With r²SCAN+rVV10, we obtain for a metal-ferroelectric-metal stack of (111)-oriented Pca2_1 Hf0.5Zr0.5O2 and Rh(111) electrodes at zero bias (6 cation planes thick, ordered alloy, fcc Rh strained to fit the film, abrupt single-domain model, polarization counted from cubic fluorite, polarized from bottom to top, with one O vacancy just under cation plane 2 from the bottom (by its place in the cubic fluorite), on a site that is fourfold in the bulk, one per 45 Å², neutral cell) (remark: not checked against measurements; the defect may be spread over several sites) a number of electrons that the defect gives the bottom electrode's own atoms (Bader) of 0.77 and a number of electrons that the defect gives the top electrode's own atoms (Bader) of 0.04.